First-principles data

Within PBEsol on HSE06 geometries, a Ca–vacancy defect pair (Ca_Ga–Vac_N) in GaN (gallium nitride) (charge +1, spin 1/2, about Cs symmetry, nucleus: Ga with 4 N at 1.93 to 2.03 Å, 6.27 Å from the atom with the most spin) (remark: rough, as it's sensitive to the k-mesh; the isotropic part lacks core polarization) is found to have a Fermi contact term for ⁶⁹Ga of 18.8 MHz and an axial hyperfine coupling constant b of ⁶⁹Ga (with A∥ = a + 2b) of 1.04 MHz.